Simulation summary

According to LAK on r2SCAN geometries, an O atom (neighbours Ga at 1.83 Å (which has 3 O), Zn at 1.97 Å (4 O), Ga at 2.11 Å (5 O); 2.0 Å from the defect) at an O vacancy holding one H (charge 0; as H on metal; the missing O was bonded to 2 Ga and 2 Zn; nearest metals Zn at 1.9 Å, Zn at 2.0 Å, Ga at 2.4 Å, Ga at 2.4 Å and Zn at 3.1 Å) in Ga-Zn-O in the amorphous phase (Ga:Zn at. ratio 1:1) (remark: not checked against measurements; a learned potential made the glass; this form is never the stable one in HSE06) has an oxygen-17 isotropic hyperfine coupling (HFC) of -90.0 MHz, a ¹⁷O hyperfine tensor eigenvalue closest to zero of -69.0 MHz, a ¹⁷O hyperfine coupling Ayy (intermediate-magnitude principal value) of -70.0 MHz and a ¹⁷O hyperfine tensor eigenvalue of greatest magnitude of -132 MHz.
According to r²SCAN, an O atom (neighbours Ga at 1.83 Å (which has 4 O), In at 2.18 Å (5 O), In at 2.19 Å (5 O); 2.42 Å from the defect) at interstitial H (charge 0; as H on metal; nearest metals In at 2.3 Å, Ga at 3.1 Å, In at 3.1 Å, Zn at 3.2 Å and In at 3.2 Å) in low-density a-InGaZnO4 (ρ = 5.24 g/cm³) (remark: a learned potential made the glass; this form is never the stable one in HSE06) has an oxygen-17 isotropic hyperfine coupling (HFC) of -24.9 MHz, a ¹⁷O hyperfine tensor eigenvalue closest to zero of -7.9 MHz, a ¹⁷O hyperfine coupling Ayy (intermediate-magnitude principal value) of -8.1 MHz and a ¹⁷O hyperfine tensor eigenvalue of greatest magnitude of -58.5 MHz.
According to r²SCAN, an O atom (neighbours Ga at 1.87 Å (which has 5 O), Ga at 1.93 Å (4 O), In at 2.15 Å (6 O); 2.85 Å from the defect) at an O vacancy (charge +1; the missing O was bonded to 1 In, 2 Ga and 1 Zn; nearest metals Ga at 1.8 Å, In at 2.3 Å, Zn at 2.7 Å, Ga at 2.8 Å and Zn at 3.2 Å) in amorphous In-Ga-Zn oxide (In:Ga:Zn = 1:4:1) (remark: not checked against measurements; a learned potential made the glass; this form is never the stable one in HSE06) has an oxygen-17 isotropic hyperfine coupling (HFC) of -75.1 MHz, a ¹⁷O hyperfine tensor eigenvalue closest to zero of -66.1 MHz, a ¹⁷O hyperfine coupling Ayy (intermediate-magnitude principal value) of -66.8 MHz and a ¹⁷O hyperfine tensor eigenvalue of greatest magnitude of -92.3 MHz.
At the HSE06 on r2SCAN geometries level, an O atom (neighbours Ga at 1.82 Å (which has 3 O), Zn at 1.88 Å (3 O), Zn at 1.90 Å (4 O); 2.79 Å from the defect) at an O vacancy (charge +1; the missing O was bonded to 2 Ga and 1 Zn; nearest metals Ga at 1.7 Å, Ga at 1.7 Å, Zn at 2.0 Å, Zn at 3.1 Å and Zn at 3.5 Å) in amorphous In-Ga-Zn oxide (In:Ga:Zn = 1:3:6) (remark: not checked against measurements; a learned potential made the glass; this form is never the stable one in HSE06) shows an oxygen-17 isotropic hyperfine coupling (HFC) of -67.4 MHz, a ¹⁷O hyperfine tensor eigenvalue closest to zero of -57.1 MHz, a ¹⁷O hyperfine coupling Ayy (intermediate-magnitude principal value) of -57.6 MHz and a ¹⁷O hyperfine tensor eigenvalue of greatest magnitude of -87.6 MHz.
According to r²SCAN, an O atom (neighbours Ga at 1.84 Å (which has 4 O), Ga at 1.90 Å (5 O), Ga at 2.16 Å (4 O), Ga at 2.25 Å (5 O); 2.34 Å from the defect) at an O vacancy (charge +1; the missing O was bonded to 1 In, 2 Ga and 1 Zn; nearest metals Ga at 1.8 Å, Ga at 2.3 Å, In at 2.3 Å, Zn at 2.8 Å and Ga at 3.4 Å) in amorphous 2:3:1 indium-gallium-zinc oxide (remark: not checked against measurements; a learned potential made the glass; this form is never the stable one in HSE06) has an oxygen-17 isotropic hyperfine coupling (HFC) of -49.3 MHz, a ¹⁷O hyperfine tensor eigenvalue closest to zero of -40.2 MHz, a ¹⁷O hyperfine coupling Ayy (intermediate-magnitude principal value) of -40.5 MHz and a ¹⁷O hyperfine tensor eigenvalue of greatest magnitude of -67.4 MHz.
According to r²SCAN, an O atom (neighbours Ga at 1.83 Å (which has 3 O), Zn at 1.92 Å (4 O), Zn at 1.97 Å (4 O); 3.63 Å from the defect) at an O vacancy holding one H (charge 0; as H on metal; the missing O was bonded to 1 Ga and 3 Zn; nearest metals Ga at 2.0 Å, Zn at 2.0 Å, Zn at 2.3 Å, Zn at 2.6 Å and Ga at 3.5 Å) in Ga-Zn-O in the amorphous phase (Ga:Zn at. ratio 1:2) (remark: not checked against measurements; a learned potential made the glass; this form is never the stable one in HSE06) has an oxygen-17 isotropic hyperfine coupling (HFC) of -75.0 MHz, a ¹⁷O hyperfine tensor eigenvalue closest to zero of -61.0 MHz, a ¹⁷O hyperfine coupling Ayy (intermediate-magnitude principal value) of -62.0 MHz and a ¹⁷O hyperfine tensor eigenvalue of greatest magnitude of -101 MHz.
According to HSE06 on r2SCAN geometries, an O atom (neighbours Ga at 1.85 Å (which has 5 O), Zn at 2.06 Å (5 O), In at 2.11 Å (4 O), In at 2.20 Å (6 O); 3.52 Å from the defect) at an O vacancy holding one H (charge 0; as H on metal; the missing O was bonded to 3 In; nearest metals In at 2.0 Å, In at 2.1 Å, In at 2.1 Å, Ga at 3.5 Å and In at 3.8 Å) in amorphous 3:1:1 indium-gallium-zinc oxide (remark: not checked against measurements; a learned potential made the glass; it may ionize in a larger cell; this form is never the stable one in HSE06) has an oxygen-17 isotropic hyperfine coupling (HFC) of -108 MHz, a ¹⁷O hyperfine tensor eigenvalue closest to zero of -91.0 MHz, a ¹⁷O hyperfine coupling Ayy (intermediate-magnitude principal value) of -92.0 MHz and a ¹⁷O hyperfine tensor eigenvalue of greatest magnitude of -140 MHz.
According to LAK on r2SCAN geometries, an O atom (neighbours Zn at 1.86 Å (which has 4 O), Zn at 1.88 Å (3 O), Zn at 1.94 Å (4 O); 3.07 Å from the defect) at an O vacancy (charge +1; the missing O was bonded to 4 Zn; nearest metals Zn at 1.7 Å, Zn at 2.0 Å, Zn at 2.4 Å, Zn at 2.5 Å and Zn at 3.4 Å) in In-Zn-O in the amorphous phase (In:Zn at. ratio 1:3) (remark: not checked against measurements; a learned potential made the glass; this form is never the stable one in HSE06) has an oxygen-17 isotropic hyperfine coupling (HFC) of -46.9 MHz, a ¹⁷O hyperfine tensor eigenvalue closest to zero of -36.4 MHz, a ¹⁷O hyperfine coupling Ayy (intermediate-magnitude principal value) of -36.7 MHz and a ¹⁷O hyperfine tensor eigenvalue of greatest magnitude of -67.7 MHz.
According to LAK on r2SCAN geometries, an O atom (neighbours Ga at 1.83 Å (which has 3 O), Zn at 1.95 Å (4 O), In at 2.16 Å (6 O); 2.6 Å from the defect) at an O vacancy (charge +1; the missing O was bonded to 1 In, 1 Ga and 1 Zn; nearest metals Ga at 1.6 Å, Zn at 1.7 Å, In at 2.3 Å, Zn at 3.4 Å and In at 3.5 Å) in amorphous 5:1:3 indium-gallium-zinc oxide (remark: not checked against measurements; a learned potential made the glass; it may ionize in a larger cell; this form is never the stable one in HSE06) has an oxygen-17 isotropic hyperfine coupling (HFC) of -48.9 MHz, a ¹⁷O hyperfine tensor eigenvalue closest to zero of -38.0 MHz, a ¹⁷O hyperfine coupling Ayy (intermediate-magnitude principal value) of -38.3 MHz and a ¹⁷O hyperfine tensor eigenvalue of greatest magnitude of -70.4 MHz.
At the LAK on r2SCAN geometries level, an O atom (neighbours Ga at 1.87 Å (which has 4 O), Zn at 1.97 Å (3 O), Zn at 2.02 Å (4 O), Zn at 2.10 Å (5 O); 2.85 Å from the defect) at an O vacancy (charge +1; the missing O was bonded to 1 In and 3 Zn; nearest metals Zn at 1.7 Å, Zn at 1.9 Å, In at 2.1 Å, Zn at 2.5 Å and Ga at 3.6 Å) in amorphous 1:1:4 indium-gallium-zinc oxide (remark: not checked against measurements; a learned potential made the glass; it may ionize in a larger cell; this form is never the stable one in HSE06) shows an oxygen-17 isotropic hyperfine coupling (HFC) of -45.3 MHz, a ¹⁷O hyperfine tensor eigenvalue closest to zero of -37.2 MHz, a ¹⁷O hyperfine coupling Ayy (intermediate-magnitude principal value) of -37.3 MHz and a ¹⁷O hyperfine tensor eigenvalue of greatest magnitude of -61.4 MHz.
According to HSE06 on r2SCAN geometries, an O atom (neighbours In at 2.12 Å (which has 5 O), In at 2.15 Å (5 O), In at 2.15 Å (4 O), In at 2.52 Å (6 O); 2.73 Å from the defect) at an O vacancy (charge +1; the missing O was bonded to 3 In; nearest metals In at 1.9 Å, In at 2.0 Å, In at 2.9 Å, In at 3.6 Å and In at 3.7 Å) in amorphous In2O3 (remark: not checked against measurements; a learned potential made the glass; it may ionize in a larger cell; this form is never the stable one in HSE06) has an oxygen-17 isotropic hyperfine coupling (HFC) of -66.4 MHz, a ¹⁷O hyperfine tensor eigenvalue closest to zero of -58.4 MHz, a ¹⁷O hyperfine coupling Ayy (intermediate-magnitude principal value) of -58.8 MHz and a ¹⁷O hyperfine tensor eigenvalue of greatest magnitude of -82.1 MHz.
At the HSE06 on r2SCAN geometries level, an O atom (neighbours Ga at 1.89 Å (which has 3 O), Ga at 1.89 Å (4 O), Ga at 1.89 Å (3 O); 2.65 Å from the defect) at an O vacancy holding one H (charge 0; as H on metal; the missing O was bonded to 2 Ga and 1 Zn; nearest metals Zn at 1.9 Å, Ga at 2.0 Å, Ga at 2.5 Å, Ga at 2.7 Å and Ga at 3.2 Å) in Ga-Zn-O in the amorphous phase (Ga:Zn at. ratio 2:1) (remark: not checked against measurements; a learned potential made the glass; this form is never the stable one in HSE06) shows an oxygen-17 isotropic hyperfine coupling (HFC) of -74.0 MHz, a ¹⁷O hyperfine tensor eigenvalue closest to zero of -57.0 MHz, a ¹⁷O hyperfine coupling Ayy (intermediate-magnitude principal value) of -57.0 MHz and a ¹⁷O hyperfine tensor eigenvalue of greatest magnitude of -108 MHz.
At the HSE06 on r2SCAN geometries level, an O atom (neighbours Ga at 1.89 Å (which has 4 O), In at 2.20 Å (5 O), In at 2.27 Å (6 O), In at 2.34 Å (6 O); 3.32 Å from the defect) at an O vacancy holding one H (charge 0; as H on metal; the missing O was bonded to 1 In and 2 Ga; nearest metals Ga at 1.9 Å, In at 2.1 Å, Ga at 2.1 Å, Ga at 3.1 Å and Ga at 3.6 Å) in In-Ga-O in the amorphous phase (In:Ga at. ratio 1:5) (remark: not checked against measurements; a learned potential made the glass; this form is never the stable one in HSE06) shows an oxygen-17 isotropic hyperfine coupling (HFC) of -60.3 MHz, a ¹⁷O hyperfine tensor eigenvalue closest to zero of -51.2 MHz, a ¹⁷O hyperfine coupling Ayy (intermediate-magnitude principal value) of -51.5 MHz and a ¹⁷O hyperfine tensor eigenvalue of greatest magnitude of -78.1 MHz.
According to HSE06 on r2SCAN geometries, an O atom (neighbours Ga at 1.92 Å (which has 3 O), Ga at 1.99 Å (4 O), Zn at 2.09 Å (5 O), In at 2.29 Å (5 O); 2.83 Å from the defect) at an O vacancy holding one H (charge 0; as H on metal; the missing O was bonded to 2 Ga and 1 Zn; nearest metals Ga at 1.7 Å, Zn at 1.9 Å, Ga at 1.9 Å, Ga at 2.9 Å and Zn at 3.5 Å) in amorphous 1:3:2 indium-gallium-zinc oxide (remark: not checked against measurements; a learned potential made the glass; this form is never the stable one in HSE06) has an oxygen-17 isotropic hyperfine coupling (HFC) of -39.8 MHz, a ¹⁷O hyperfine tensor eigenvalue closest to zero of -33.1 MHz, a ¹⁷O hyperfine coupling Ayy (intermediate-magnitude principal value) of -33.3 MHz and a ¹⁷O hyperfine tensor eigenvalue of greatest magnitude of -53.2 MHz.
According to HSE06 on r2SCAN geometries, an O atom (neighbours Zn at 1.98 Å (which has 4 O), In at 2.11 Å (6 O), In at 2.13 Å (4 O), Zn at 2.26 Å (5 O); 2.56 Å from the defect) at an O vacancy (charge +1; the missing O was bonded to 4 In; nearest metals In at 1.9 Å, In at 2.0 Å, In at 2.5 Å, Zn at 2.9 Å and In at 3.0 Å) in In-Zn-O in the amorphous phase (In:Zn at. ratio 1:2) (remark: not checked against measurements; a learned potential made the glass; it may ionize in a larger cell; this form is never the stable one in HSE06) has an oxygen-17 isotropic hyperfine coupling (HFC) of -71.1 MHz, a ¹⁷O hyperfine tensor eigenvalue closest to zero of -59.5 MHz, a ¹⁷O hyperfine coupling Ayy (intermediate-magnitude principal value) of -59.6 MHz and a ¹⁷O hyperfine tensor eigenvalue of greatest magnitude of -94.2 MHz.
At the LAK on r2SCAN geometries level, an O atom (neighbours Ga at 1.90 Å (which has 4 O), Ga at 1.91 Å (4 O), Ga at 2.00 Å (5 O); 2.62 Å from the defect) at an O vacancy (charge +1; the missing O was bonded to 3 Ga; nearest metals Ga at 1.8 Å, Ga at 1.8 Å, Ga at 1.9 Å, Ga at 3.4 Å and Ga at 3.5 Å) in amorphous Ga2O3 (remark: not checked against measurements; a learned potential made the glass; this form is never the stable one in HSE06) shows an oxygen-17 isotropic hyperfine coupling (HFC) of -75.0 MHz, a ¹⁷O hyperfine tensor eigenvalue closest to zero of -62.0 MHz, a ¹⁷O hyperfine coupling Ayy (intermediate-magnitude principal value) of -63.0 MHz and a ¹⁷O hyperfine tensor eigenvalue of greatest magnitude of -101 MHz.